DFT results

G0W0 with spin-orbit coupling predicts that ordered ZnSe0.2S0.8 in R3m has a theoretical bandgap of 3.01 eV. r2SCAN predicts that the (01-15) surface of Hf4NbN5 in R-3m has a surface formation energy of 1.94 J m⁻². r2SCAN predicts that Ag3AuS2 in R-3m has a high-frequency dielectric constant ε_∞ (r2SCAN) of 5.78. r2SCAN gives Hf6NiBi2 in P-62m a volumetric mass density of 13.39 g/cm3, an energy above the convex hull of competing phases of -56 meV per atom, a cohesion energy of 5.57 eV per atom and a N(E_F) of 0.56 per eV per atom. r²SCAN+U gives the (100) surface of Ba8HfTi7O24 in I4mm (on: anion) an E_ads(H) on an anion of 0.39 eV. r²SCAN+U gives MnZrO3(11-20) surface in R3c a surface formation energy of 1.47 J m⁻². r2SCAN predicts that SrGeTeO6(0001) surface in P312 has a surface formation energy of 1.05 J m⁻². r2SCAN gives Ca5Ga6O14 in Cmc2_1 (remark: without LO-TO splitting) a maximum zone-center phonon frequency (no LO-TO splitting) of 786 cm^-1.